With r2SCAN+rVV10, we obtain for FeNbTe₃ [No. 11] (absolute temperature 300 K) a lattice thermal conductivity along the a axis within a single 100 nm grain of 0.88 W m⁻¹ K⁻¹, a lattice thermal conductivity along the b axis within a single 100 nm grain of 5.3 W m⁻¹ K⁻¹ and a lattice thermal conductivity along the c axis within a single 100 nm grain of 2.7 W m⁻¹ K⁻¹.
With DFT (r2SCAN), we obtain for the O 1s core level of Ta₂W₂O₁₁ [No. 166] (reference: IrO2, in space group 136) a binding energy relative to the valence band maximum of 528.11 eV, a core-level shift of -1.89 eV, a core-level shift in the initial-state approximation of -3.42 eV and a core-hole screening contribution to the binding energy shift of 1.54 eV.
Calculations on electrons in 1:2 ordered perovskite Ba₃CaNb₂O₉ with r2SCAN+SOC yield a 600 K Seebeck coefficient when doped to 1e+18 carriers per cubic centimeter of -720 μV K⁻¹, a 600 K Seebeck coefficient when doped to 1e+19 carriers per cubic centimeter of -523 μV K⁻¹, a 600 K Seebeck coefficient when doped to 1e+20 carriers per cubic centimeter of -331 μV K⁻¹ and a 600 K Seebeck coefficient when doped to 1e+21 carriers per cubic centimeter of -153 μV K⁻¹.
Calculations on BeCdSi2P4 [I-4] with DFT (r2SCAN) yield a peak center of the strongest Raman line of 315 cm⁻¹, an integrated intensity of the strongest Raman line as a percentage of the total of 30, a Raman scattering efficiency of the most intense mode of 1300 ×10⁻⁹ per cm per sr, a differential Raman cross section per unit volume summed over all lines of 4300 ×10⁻⁹ per cm per sr and a mean optical dielectric constant of 9.38.
Calculations on Zn2GeSiN4 [I-42m] (at 600 K) with DFT (r2SCAN) yield a 3rd-order/2nd-order force ratio in percent for thermal displacements with classical statistics of 18, a % of heat-carrying phonon scattering from 4ph processes of 7 and a coherences' conductivity κ_C as a percentage of total lattice thermal conductivity of 1.
Calculations on holes in Ba2Ag2ZnO2Se2 [Cmce] with r2SCAN+SOC yield a maximum power factor divided by relaxation time at 300 K of 5.4 ×10¹⁰ W/(m K² s), a maximum power factor divided by relaxation time at 600 K of 16 ×10¹⁰ W/(m K² s) and a maximum power factor divided by relaxation time at 900 K of 26 ×10¹⁰ W/(m K² s).
With r2SCAN+rVV10, we obtain for GeAsSe [No. 12] (absolute temperature 600 K) a lattice thermal conductivity along the a axis within a single 100 nm grain of 0.55 W m⁻¹ K⁻¹, a lattice thermal conductivity along the b axis within a single 100 nm grain of 5.8 W m⁻¹ K⁻¹ and a lattice thermal conductivity along the c axis within a single 100 nm grain of 1.8 W m⁻¹ K⁻¹.
With HSE06+SOC, we obtain for holes in AlSiP [P3m1] a 900 K Seebeck coefficient when doped to 1e+18 carriers per cubic centimeter of 675 μV K⁻¹, a 900 K Seebeck coefficient when doped to 1e+19 carriers per cubic centimeter of 477 μV K⁻¹, a 900 K Seebeck coefficient when doped to 1e+20 carriers per cubic centimeter of 283 μV K⁻¹ and a 900 K Seebeck coefficient when doped to 1e+21 carriers per cubic centimeter of 115 μV K⁻¹.
With DFT (r2SCAN), we obtain for Ca3Ga3TaSi2O14 [P321] a largest thickness-shear coupling k² of 6.0 %, a highest transverse thin-film piezoelectric coefficient e_31,f of 1.41 C m⁻² and a highest piezoelectric harvester figure of merit of 10.9 GPa.
Calculations on cristobalite-type BAsO₄ with DFT (r2SCAN) yield a phonon free energy F_ph(50 K) of 104 meV/atom, a phonon free energy F_ph(100 K) of 103 meV/atom, a phonon free energy F_ph(200 K) of 97 meV/atom, a phonon free energy F_ph(298 K) of 87 meV/atom, a phonon free energy F_ph(600 K) of 26 meV/atom and a phonon free energy F_ph(1000 K) of -105 meV/atom.
With r2SCAN+rVV10 and r2SCAN, we obtain for Cd₂TeS [No. 160] an average longitudinal optical (LO) phonon energy of 28 meV.
With DFT (r2SCAN), we obtain for GaTa(PO₄)₂(SO₄) [No. 9] (remark: has imaginary modes) an ε_∞ of 2.89, a refractive index of 1.70, a n_max − n_min of 0.037, a sub-bandgap reflectance of 0.067, an electronic polarizability of 21.2 Å³ per formula unit and a highest longitudinal-optic (LO) polar mode frequency of 1350 cm⁻¹.